First-principles data

In$_{4}$HfTiSe$_{6}$ (space group Pm, #6) | HSE06 (remark: doubtful: it includes the strain energy of another functional's geometry) | energy of mixing ΔE$_{mix}$ (reference states: In$_{2}$TiSe$_{3}$ and In$_{2}$HfSe$_{3}$, both in space group P21/m): 3.171 meV per atom